Relaxed structures from a DFT study of interstitial O at the Lomer edge dislocation in Ge (Fd-3m)

They can include metastable forms and reference structures, such as a clean host or a free molecule. Learned potentials proposed many of the starting structures, and made any amorphous part.

The defect in the dipole's cell (Ge560O, charge +2), relaxed in r2SCAN:
561
Lattice="19.962 -20.1924 -2.0262 19.9653 20.1924 1.9898 0 0 16.0607" pbc="T T T"
Ge 32.607 -6.344 -0.054
Ge 34.747 -5.013 -0.077
Ge 20.085 -17.996 -0.021
Ge 22.178 -16.566 -0.025
Ge 18.181 -16.541 -0.023
Ge 20.496 -12.268 -0.024
Ge 24.506 -12.263 -0.028
Ge 16.598 -12.206 -0.02
Ge 12.66 -12.082 -0.017
Ge 10.644 -10.764 -0.011
Ge 14.669 -10.764 -0.018
Ge 18.569 -10.788 -0.022
Ge 22.502 -10.815 -0.027
Ge 26.569 -10.841 -0.029
Ge 8.635 -6.777 -0.008
Ge 12.634 -6.777 -0.015
Ge 16.516 -6.61 -0.02
Ge 20.392 -6.486 -0.026
Ge 24.419 -6.448 -0.03
Ge 28.536 -6.312 -0.033
Ge 10.636 -5.483 -0.01
Ge 6.768 -5.271 -0.008
Ge 14.506 -5.27 -0.013
Ge 18.354 -5.053 -0.022
Ge 22.331 -5.025 -0.026
Ge 26.385 -4.951 -0.03
Ge 30.572 -4.779 -0.036
Ge 9.395 -1.318 -0.011
Ge 11.886 -1.32 -0.008
Ge 5.647 -0.821 -0.006
Ge 15.639 -0.824 -0.018
Ge 1.627 -0.731 -0.009
Ge 19.675 -0.743 -0.022
Ge 23.721 -0.685 -0.027
Ge 33.377 -0.585 -0.011
Ge 27.826 -0.543 -0.032
Ge 19.763 -19.36 2.023
Ge 18.365 -15.128 1.987
Ge 22.351 -15.14 1.987
Ge 20.401 -13.693 1.984
Ge 24.435 -13.726 1.982
Ge 16.527 -13.576 1.988
Ge 10.637 -9.427 1.995
Ge 14.664 -9.424 1.988
Ge 18.566 -9.395 1.986
Ge 22.501 -9.364 1.98
Ge 26.565 -9.34 1.979
Ge 30.593 -9.341 1.977
Ge 8.621 -8.108 2
Ge 12.657 -8.107 1.994
Ge 16.594 -7.979 1.989
Ge 20.492 -7.912 1.983
Ge 24.498 -7.913 1.98
Ge 28.572 -7.825 1.978
Ge 10.642 -4.181 1.997
Ge 6.872 -3.91 2
Ge 14.414 -3.91 1.993
Ge 34.577 -3.661 1.974
Ge 18.16 -3.637 1.984
Ge 22.14 -3.592 1.98
Ge 26.234 -3.491 1.978
Ge 30.489 -3.245 1.977
Ge 8.872 -2.607 1.996
Ge 12.415 -2.607 2
O 35.776 -2.325 1.969
Ge 5.206 -2.217 2.002
Ge 16.09 -2.219 1.991
Ge 20.041 -2.149 1.987
Ge 24.054 -2.103 1.983
Ge 28.185 -1.964 1.979
Ge 32.765 -1.997 1.974
Ge 37.503 -1.855 1.97
Ge 8.279 1.971 1.999
Ge 13.005 1.967 1.994
Ge 4.119 2.119 2.002
Ge 17.173 2.109 1.991
Ge 21.198 2.156 1.987
Ge 25.156 2.224 1.983
Ge 36.076 2.225 1.97
Ge 28.843 2.606 1.974
Ge 32.392 2.604 1.977
Ge 10.64 3.241 1.996
Ge 6.311 3.5 1.998
Ge 14.976 3.492 1.995
Ge 19.093 3.598 1.993
Ge 23.083 3.642 1.99
Ge 26.84 3.91 1.981
Ge 34.395 3.909 1.973
Ge 30.619 4.179 1.977
Ge 8.616 7.827 1.996
Ge 12.662 7.826 1.994
Ge 16.741 7.919 1.994
Ge 20.75 7.918 1.991
Ge 24.651 7.982 1.985
Ge 28.589 8.108 1.98
Ge 10.636 9.333 1.994
Ge 14.672 9.344 1.993
Ge 18.741 9.37 1.993
Ge 22.678 9.399 1.988
Ge 26.582 9.426 1.985
Ge 24.719 13.583 1.986
Ge 16.805 13.741 1.996
Ge 20.843 13.702 1.99
Ge 22.885 15.14 1.99
Ge 18.902 15.162 1.982
Ge 20.093 -17.983 4.027
Ge 22.183 -16.559 4.004
Ge 18.173 -16.546 3.993
Ge 20.496 -12.267 3.992
Ge 24.506 -12.263 3.99
Ge 16.597 -12.205 3.995
Ge 12.66 -12.083 3.998
Ge 10.644 -10.764 4.004
Ge 14.669 -10.763 3.997
Ge 18.568 -10.787 3.994
Ge 22.502 -10.815 3.989
Ge 26.569 -10.841 3.988
Ge 8.635 -6.777 4.007
Ge 12.634 -6.777 4
Ge 16.516 -6.609 3.996
Ge 20.392 -6.485 3.989
Ge 24.419 -6.447 3.988
Ge 28.537 -6.311 3.989
Ge 32.609 -6.342 4.006
Ge 10.636 -5.483 4.005
Ge 6.768 -5.271 4.007
Ge 14.506 -5.27 4.002
Ge 18.354 -5.052 3.993
Ge 22.331 -5.025 3.99
Ge 26.386 -4.951 3.988
Ge 34.749 -5.012 4.026
Ge 30.573 -4.779 3.99
Ge 9.395 -1.318 4.004
Ge 11.886 -1.32 4.007
Ge 5.647 -0.821 4.011
Ge 15.639 -0.824 3.998
Ge 1.627 -0.731 4.017
Ge 19.675 -0.743 3.994
Ge 23.721 -0.685 3.991
Ge 33.378 -0.585 3.957
Ge 37.623 -0.569 4.04
Ge 27.826 -0.543 3.99
Ge 7.87 0.555 4.008
Ge 13.415 0.552 4.003
Ge 3.777 0.702 4.011
Ge 17.52 0.692 4
Ge 21.567 0.751 3.996
Ge 25.604 0.83 3.993
Ge 35.63 0.808 3.961
Ge 29.375 1.315 3.979
Ge 31.873 1.31 3.984
Ge 10.641 4.776 4.004
Ge 6.439 4.961 4.007
Ge 14.846 4.955 4.002
Ge 18.907 5.032 4
Ge 22.888 5.058 3.996
Ge 26.742 5.271 3.986
Ge 34.482 5.273 3.98
Ge 30.613 5.483 3.982
Ge 8.592 6.311 4.005
Ge 12.689 6.308 4.003
Ge 16.817 6.452 4.002
Ge 20.85 6.491 4
Ge 24.73 6.611 3.993
Ge 28.614 6.777 3.988
Ge 32.614 6.778 3.981
Ge 14.668 10.847 4.002
Ge 18.74 10.823 4
Ge 22.676 10.794 3.995
Ge 26.577 10.767 3.992
Ge 24.649 12.211 3.993
Ge 16.735 12.27 4
Ge 20.747 12.275 3.997
Ge 12.648 12.357 4.002
Ge 19.165 16.572 3.997
Ge 23.103 16.56 3.996
Ge 21.238 18.053 3.993
Ge 19.692 -19.43 6.002
Ge 18.359 -15.127 6
Ge 22.352 -15.136 6.009
Ge 20.399 -13.694 5.998
Ge 24.436 -13.724 6.001
Ge 16.525 -13.573 6.004
Ge 10.638 -9.428 6.01
Ge 14.664 -9.423 6.003
Ge 18.566 -9.394 6.001
Ge 22.501 -9.363 5.997
Ge 26.567 -9.339 5.996
Ge 30.59 -9.346 6.001
Ge 8.622 -8.109 6.015
Ge 12.658 -8.107 6.009
Ge 16.594 -7.979 6.005
Ge 20.493 -7.911 5.998
Ge 24.499 -7.913 5.996
Ge 28.574 -7.825 5.998
Ge 10.636 -4.181 6.012
Ge 6.862 -3.91 6.015
Ge 14.412 -3.91 6.009
Ge 18.162 -3.636 5.999
Ge 22.15 -3.591 5.996
Ge 26.265 -3.486 5.994
Ge 34.948 -3.478 5.98
Ge 30.602 -3.237 5.993
Ge 8.864 -2.606 6.011
Ge 12.411 -2.608 6.016
Ge 5.19 -2.219 6.017
Ge 16.09 -2.219 6.007
Ge 20.045 -2.149 6.003
Ge 24.069 -2.102 5.999
Ge 37.167 -2.084 5.971
Ge 28.237 -1.962 5.995
Ge 32.969 -1.964 5.987
Ge 8.278 1.97 6.016
Ge 13.005 1.967 6.01
Ge 4.117 2.118 6.021
Ge 17.173 2.109 6.006
Ge 21.198 2.157 6.002
Ge 25.156 2.225 5.999
Ge 36.063 2.216 5.973
Ge 28.842 2.605 5.985
Ge 32.392 2.605 5.99
Ge 10.639 3.241 6.012
Ge 6.309 3.499 6.015
Ge 14.976 3.492 6.011
Ge 19.093 3.598 6.009
Ge 23.083 3.642 6.006
Ge 26.84 3.91 5.994
Ge 34.394 3.912 5.987
Ge 30.617 4.179 5.989
Ge 8.616 7.828 6.013
Ge 12.663 7.826 6.011
Ge 16.741 7.919 6.009
Ge 20.75 7.918 6.006
Ge 24.651 7.982 5.999
Ge 28.589 8.108 5.994
Ge 10.636 9.334 6.013
Ge 14.672 9.344 6.01
Ge 18.741 9.37 6.008
Ge 22.679 9.399 6.002
Ge 26.583 9.426 6
Ge 24.72 13.582 6
Ge 16.806 13.741 6.004
Ge 20.844 13.701 6.006
Ge 22.885 15.139 6
Ge 18.903 15.162 6.012
Ge 20.055 -18.026 8.009
Ge 22.161 -16.582 8.005
Ge 18.173 -16.543 8.007
Ge 20.494 -12.267 8.007
Ge 24.509 -12.257 8.004
Ge 16.596 -12.203 8.011
Ge 12.66 -12.084 8.014
Ge 10.645 -10.765 8.019
Ge 14.667 -10.763 8.012
Ge 18.568 -10.786 8.009
Ge 22.502 -10.815 8.004
Ge 26.572 -10.838 8.004
Ge 8.636 -6.778 8.022
Ge 12.635 -6.776 8.016
Ge 16.518 -6.609 8.011
Ge 20.395 -6.484 8.005
Ge 24.427 -6.444 8.002
Ge 28.556 -6.302 8.002
Ge 32.659 -6.3 7.997
Ge 10.637 -5.483 8.02
Ge 6.77 -5.272 8.022
Ge 14.507 -5.27 8.018
Ge 18.357 -5.052 8.009
Ge 22.337 -5.025 8.005
Ge 26.399 -4.949 8.002
Ge 34.82 -4.943 7.991
Ge 30.605 -4.77 8.001
Ge 9.391 -1.318 8.019
Ge 11.883 -1.319 8.022
Ge 5.636 -0.823 8.025
Ge 15.639 -0.824 8.013
Ge 1.608 -0.74 8.027
Ge 19.676 -0.744 8.009
Ge 23.724 -0.685 8.005
Ge 37.497 -0.682 7.992
Ge 27.832 -0.546 8.002
Ge 33.391 -0.548 7.994
Ge 7.863 0.553 8.023
Ge 13.414 0.551 8.018
Ge 3.763 0.697 8.025
Ge 17.521 0.692 8.015
Ge 21.568 0.751 8.011
Ge 25.606 0.83 8.007
Ge 35.619 0.832 7.99
Ge 29.368 1.321 7.996
Ge 31.862 1.322 8
Ge 10.641 4.776 8.02
Ge 6.439 4.961 8.023
Ge 14.846 4.955 8.018
Ge 18.907 5.032 8.015
Ge 22.888 5.058 8.011
Ge 26.741 5.271 8.001
Ge 34.482 5.274 7.995
Ge 30.612 5.482 7.996
Ge 8.592 6.311 8.022
Ge 12.689 6.308 8.019
Ge 16.817 6.452 8.018
Ge 20.849 6.491 8.015
Ge 24.73 6.611 8.008
Ge 28.613 6.777 8.003
Ge 32.612 6.778 7.996
Ge 14.673 10.85 8.017
Ge 18.742 10.824 8.015
Ge 22.679 10.792 8.01
Ge 26.578 10.766 8.007
Ge 24.651 12.21 8.007
Ge 12.644 12.348 8.035
Ge 16.742 12.277 8.016
Ge 20.752 12.274 8.013
Ge 19.104 16.602 8.014
Ge 23.082 16.554 8.01
Ge 21.209 18.047 8.008
Ge 19.692 -19.43 10.016
Ge 18.359 -15.127 10.016
Ge 22.351 -15.138 10.003
Ge 20.398 -13.694 10.013
Ge 24.435 -13.725 10.006
Ge 16.525 -13.573 10.017
Ge 10.638 -9.428 10.025
Ge 14.664 -9.423 10.019
Ge 18.568 -9.394 10.017
Ge 22.503 -9.362 10.011
Ge 26.572 -9.335 10.01
Ge 30.606 -9.329 10.008
Ge 8.623 -8.109 10.03
Ge 12.658 -8.107 10.025
Ge 16.595 -7.979 10.02
Ge 20.494 -7.911 10.013
Ge 24.503 -7.912 10.01
Ge 28.581 -7.82 10.009
Ge 10.636 -4.181 10.027
Ge 6.861 -3.91 10.03
Ge 14.411 -3.91 10.024
Ge 18.163 -3.636 10.014
Ge 22.152 -3.591 10.011
Ge 26.269 -3.485 10.009
Ge 34.95 -3.487 10.005
Ge 30.611 -3.233 10.007
Ge 8.863 -2.607 10.026
Ge 12.41 -2.607 10.03
Ge 5.186 -2.22 10.033
Ge 16.09 -2.219 10.022
Ge 20.046 -2.15 10.018
Ge 24.071 -2.102 10.014
Ge 37.149 -2.099 10.001
Ge 28.242 -1.962 10.01
Ge 32.979 -1.962 10.004
Ge 8.274 1.969 10.03
Ge 13.005 1.967 10.025
Ge 4.11 2.114 10.033
Ge 17.173 2.109 10.021
Ge 21.198 2.156 10.017
Ge 25.156 2.225 10.013
Ge 36.067 2.227 10
Ge 28.839 2.609 10.004
Ge 32.388 2.611 10.007
Ge 10.638 3.239 10.027
Ge 6.304 3.496 10.028
Ge 14.976 3.492 10.026
Ge 19.093 3.598 10.024
Ge 23.083 3.642 10.021
Ge 26.838 3.912 10.011
Ge 34.39 3.914 10.004
Ge 30.613 4.183 10.007
Ge 8.616 7.827 10.031
Ge 12.665 7.827 10.026
Ge 16.743 7.92 10.025
Ge 20.751 7.919 10.021
Ge 24.653 7.981 10.015
Ge 28.59 8.107 10.01
Ge 10.637 9.332 10.033
Ge 14.675 9.346 10.025
Ge 18.742 9.372 10.023
Ge 22.68 9.398 10.018
Ge 26.583 9.425 10.015
Ge 24.724 13.58 10.015
Ge 16.824 13.745 10.022
Ge 20.851 13.703 10.02
Ge 22.889 15.136 10.017
Ge 18.913 15.165 10.019
Ge 20.092 -17.983 11.992
Ge 22.182 -16.559 12.008
Ge 18.173 -16.546 12.021
Ge 20.497 -12.267 12.02
Ge 24.506 -12.264 12.016
Ge 16.597 -12.205 12.026
Ge 12.66 -12.083 12.029
Ge 10.644 -10.764 12.034
Ge 14.669 -10.764 12.027
Ge 18.568 -10.788 12.024
Ge 22.503 -10.815 12.017
Ge 26.569 -10.842 12.015
Ge 8.636 -6.778 12.037
Ge 12.635 -6.776 12.031
Ge 16.518 -6.609 12.026
Ge 20.395 -6.484 12.02
Ge 24.427 -6.445 12.017
Ge 28.555 -6.302 12.016
Ge 32.658 -6.3 12.016
Ge 10.637 -5.483 12.036
Ge 6.77 -5.271 12.038
Ge 14.507 -5.27 12.032
Ge 18.357 -5.052 12.024
Ge 22.337 -5.025 12.02
Ge 26.398 -4.949 12.017
Ge 34.82 -4.942 12.018
Ge 30.605 -4.77 12.014
Ge 9.39 -1.318 12.034
Ge 11.883 -1.319 12.037
Ge 5.636 -0.823 12.04
Ge 15.639 -0.824 12.028
Ge 1.607 -0.741 12.041
Ge 19.676 -0.744 12.024
Ge 23.724 -0.685 12.02
Ge 37.496 -0.682 12.009
Ge 27.832 -0.546 12.016
Ge 33.391 -0.548 12.013
Ge 7.863 0.553 12.037
Ge 13.414 0.551 12.032
Ge 3.762 0.697 12.04
Ge 17.521 0.692 12.03
Ge 21.568 0.751 12.026
Ge 25.606 0.83 12.022
Ge 35.618 0.832 12.01
Ge 29.368 1.322 12.013
Ge 31.862 1.322 12.015
Ge 10.641 4.775 12.034
Ge 6.437 4.959 12.035
Ge 14.846 4.955 12.032
Ge 18.907 5.032 12.03
Ge 22.888 5.059 12.026
Ge 26.742 5.271 12.019
Ge 34.481 5.274 12.012
Ge 30.612 5.482 12.016
Ge 8.589 6.306 12.034
Ge 12.69 6.307 12.033
Ge 16.817 6.452 12.032
Ge 20.849 6.492 12.03
Ge 24.73 6.611 12.024
Ge 28.613 6.777 12.019
Ge 32.612 6.777 12.012
Ge 18.744 10.825 12.031
Ge 22.679 10.793 12.025
Ge 26.579 10.765 12.022
Ge 14.678 10.852 12.032
Ge 24.652 12.21 12.023
Ge 16.745 12.278 12.031
Ge 20.753 12.276 12.027
Ge 12.669 12.375 12.033
Ge 19.098 16.598 12.028
Ge 23.078 16.553 12.026
Ge 21.202 18.043 12.024
Ge 19.762 -19.36 13.995
Ge 18.364 -15.128 14.028
Ge 22.35 -15.14 14.026
Ge 20.401 -13.693 14.027
Ge 24.434 -13.726 14.024
Ge 16.527 -13.576 14.033
Ge 10.638 -9.428 14.041
Ge 14.664 -9.424 14.034
Ge 18.567 -9.395 14.031
Ge 22.501 -9.364 14.025
Ge 26.565 -9.341 14.022
Ge 30.589 -9.347 14.013
Ge 8.622 -8.109 14.046
Ge 12.658 -8.107 14.04
Ge 16.594 -7.979 14.035
Ge 20.493 -7.912 14.028
Ge 24.498 -7.914 14.024
Ge 28.572 -7.826 14.019
Ge 10.636 -4.181 14.043
Ge 6.862 -3.91 14.045
Ge 14.412 -3.911 14.038
Ge 18.162 -3.637 14.029
Ge 22.149 -3.591 14.026
Ge 26.264 -3.486 14.023
Ge 34.947 -3.479 14.03
Ge 30.602 -3.237 14.022
Ge 8.864 -2.606 14.042
Ge 12.411 -2.608 14.045
Ge 5.189 -2.219 14.049
Ge 16.09 -2.219 14.037
Ge 20.045 -2.149 14.033
Ge 24.068 -2.102 14.028
Ge 37.166 -2.084 14.03
Ge 28.236 -1.962 14.024
Ge 32.969 -1.965 14.021
Ge 8.278 1.97 14.044
Ge 13.006 1.967 14.04
Ge 4.116 2.118 14.045
Ge 17.173 2.109 14.036
Ge 21.198 2.157 14.032
Ge 25.155 2.225 14.027
Ge 36.062 2.216 14.027
Ge 28.841 2.605 14.024
Ge 32.392 2.606 14.024
Ge 10.639 3.24 14.041
Ge 6.309 3.498 14.043
Ge 14.976 3.492 14.041
Ge 19.093 3.598 14.039
Ge 23.083 3.643 14.035
Ge 26.84 3.91 14.028
Ge 34.394 3.912 14.02
Ge 30.617 4.179 14.024
Ge 8.615 7.825 14.038
Ge 12.665 7.827 14.04
Ge 16.743 7.92 14.039
Ge 20.751 7.919 14.036
Ge 24.652 7.982 14.03
Ge 28.589 8.108 14.026
Ge 10.635 9.33 14.034
Ge 14.675 9.346 14.039
Ge 18.742 9.372 14.038
Ge 22.679 9.399 14.033
Ge 26.583 9.426 14.031
Ge 24.723 13.581 14.031
Ge 16.824 13.746 14.039
Ge 20.851 13.703 14.036
Ge 22.889 15.136 14.033
Ge 18.913 15.165 14.036
Ge 37.622 -0.569 15.96
Ge 13.415 0.551 16.048
Ge 17.52 0.692 16.045
Ge 21.567 0.751 16.041
Ge 25.604 0.831 16.036
Ge 35.629 0.808 16.039
Ge 29.375 1.316 16.031
Ge 31.872 1.31 16.03
Ge 10.642 4.776 16.048
Ge 14.846 4.955 16.047
Ge 18.907 5.032 16.045
Ge 22.888 5.058 16.041
Ge 26.741 5.271 16.033
Ge 34.482 5.273 16.028
Ge 30.613 5.483 16.03
Ge 8.592 6.31 16.049
Ge 12.689 6.308 16.047
Ge 16.817 6.452 16.047
Ge 20.849 6.491 16.045
Ge 24.73 6.612 16.039
Ge 28.614 6.777 16.034
Ge 32.613 6.778 16.027
Ge 14.672 10.85 16.047
Ge 18.742 10.824 16.046
Ge 22.678 10.793 16.04
Ge 26.577 10.767 16.038
Ge 24.65 12.211 16.039
Ge 12.642 12.346 16.03
Ge 16.741 12.277 16.046
Ge 20.751 12.275 16.042
Ge 19.104 16.602 16.042
Ge 23.081 16.554 16.042
Ge 21.209 18.047 16.04
Ge 7.87 0.554 16.052
Ge 3.777 0.702 16.055
Ge 6.439 4.961 16.05
